DFT results

When a Cl atom (bonded to 3 Mo of the surface; one of 4 alike) of reacted SnCl4 (split into Sn (on Mo) and 4 × Cl (on Mo)) on bare Mo(110) (coverage 0.89 per nm²) is calculated with r²SCAN+rVV10 (remark: other products may be lower), the min. Cl-Mo bond length (to surface) is 2.48 Å, the longest Cl–Mo(surf) bond length is 2.62 Å and the perpendicular height above the outermost heavy atom of the adsorbate-free substrate is 1.9 Å.